We ran DFT (r2SCAN) on Zn9Pd2Y in #141 and found that its spectral width of the hyperbolic regime is 0.00 eV and its ⟨ε_2^inter⟩ (800–2500 nm) is 53.
When In2Au4CuSr in #166 is calculated with DFT (r2SCAN), the spectral width of the hyperbolic regime is 0.07 eV and the ⟨ε_2^inter⟩ (800–2500 nm) is 27.